{"compound": "AgZrSnS4", "space_group": "Imma", "method": "r2SCAN", "ε2^inter(0.5 eV)": 1.1, "ε2^inter(0.75 eV)": 0.36, "ε2^inter(1 eV)": 0.19, "ε2^inter(1.25 eV)": 1.3, "ε2^inter(1.5 eV)": 4.8, "ε2^inter(2 eV)": 4.4}
{"compound": "Fe₂RhIr", "space_group": "P4/mmm", "method": "r2SCAN", "ε2^inter(3 eV)": 27, "ε2^inter(5 eV)": 6.4}
{"compound": "Cu₂PdTe₄", "space_group": "Imma", "method": "r2SCAN", "ε2^inter(0.5 eV)": 82, "ε2^inter(0.75 eV)": 48, "ε2^inter(1 eV)": 34, "ε2^inter(1.25 eV)": 23, "ε2^inter(1.5 eV)": 19, "ε2^inter(2 eV)": 14}
{"compound": "Y₂FeNiC", "space_group": "P4/mmm", "method": "r2SCAN", "ε2^inter(0.5 eV)": 39, "ε2^inter(0.75 eV)": 29, "ε2^inter(1 eV)": 25, "ε2^inter(1.25 eV)": 22, "ε2^inter(1.5 eV)": 18, "ε2^inter(2 eV)": 17}
{"compound": "ScMgSn", "space_group": "P6₃/mmc", "method": "r2SCAN", "ε2^inter(0.5 eV)": 44, "ε2^inter(0.75 eV)": 38, "ε2^inter(1 eV)": 27, "ε2^inter(1.25 eV)": 27, "ε2^inter(1.5 eV)": 23, "ε2^inter(2 eV)": 14}
{"compound": "Mg₂Zr₃TaN₆", "space_group": "C2/m", "method": "r2SCAN", "ε2^inter(0.5 eV)": 18, "ε2^inter(0.75 eV)": 4.4, "ε2^inter(1 eV)": 3.8, "ε2^inter(1.25 eV)": 8.4, "ε2^inter(1.5 eV)": 13, "ε2^inter(2 eV)": 4.3}
{"compound": "Ca₂PdSi", "space_group": "P2₁/m", "method": "r2SCAN", "ε2^inter(0.5 eV)": 17, "ε2^inter(0.75 eV)": 18, "ε2^inter(1 eV)": 16, "ε2^inter(1.25 eV)": 27, "ε2^inter(1.5 eV)": 21, "ε2^inter(2 eV)": 13}
{"compound": "β-Mn-type Mo₃Al₂C", "method": "r2SCAN", "ε2^inter(0.5 eV)": 110, "ε2^inter(0.75 eV)": 72, "ε2^inter(1 eV)": 47, "ε2^inter(1.25 eV)": 41, "ε2^inter(1.5 eV)": 28, "ε2^inter(2 eV)": 20}